amorphous multicomponent oxide with In, Ga and Zn cations in a mole ratio of 2:3:1, H atom (of a hydroxyl; nearest O at 0.970 and 2.73 Å; its O has Ga at 1.90 Å (which has 4 O), In at 2.25 Å (6 O), Zn at 2.25 Å (5 O)) at an O vacancy holding two H (charge +2; as one H on metal and a hydroxyl; the missing O was bonded to 1 In, 2 Ga and 1 Zn; nearest metals Ga at 1.8 Å, Ga at 2.3 Å, In at 2.4 Å, Zn at 2.8 Å and Ga at 3.4 Å); HSE06 on r2SCAN geometries (remark: such values missed their lab check, which had only other elements; a learned potential made the glass); quadrupolar coupling C_Q(²H): 0.290 MHz; EFG tensor asymmetry: 0.02